First-principles data

At the ωB97M-V//r2SCAN+rVV10 level, MoO2Cl2 adsorbed on a full inhibitor layer of acetylacetone (enol) (bound by Hacac + OH* → C5H7O2* + H2O; 3.0 per nm²), less one molecule per cell, on hydroxylated m-ZrO2(-111), bridging OH coverage 4.5 nm⁻² (1.33 nm² supercell) (remark: not checked against measurements; the reference layer relaxed to a lower form) shows a ΔE_ads for the molecularly adsorbed state (negative = stable) of -1.54 eV. According to DD-r2SCAN, As on Hf's site in monoclinic HfO2 (P21/c) (net spin 0 μB at charge +1 and 1 μB at charge 0) (remark: one charge is never the lowest (negative U)) has a (+/0) thermodynamic transition level above the valence band edge of 3.21 eV and a (+/0) thermodynamic transition level below the conduction band edge of 3.37 eV.